Simulation summary

Calculations on the aluminum interstitial in indium phosphide InP (in the most stable geometry along its diffusion pathway) with PBEsol (remark: a rival form or path lies close; the same calculation in r2SCAN missed its lab check) yield a diagonal component of the isotropic elastic dipole tensor, P11 = P22 = P33 (charge state +1, EF at VBM, positive for lattice expansion) of 9.5 eV.